DFT results

mBEEF run on NbVO5 in Pnma, Br substituting for O (site 3 of 4), 1 in 20 finished: total spin moment ms of the cell = 0.917 Bohr magnetons, maximum spin magnetic moment on a single atom = 0.184 Bohr magnetons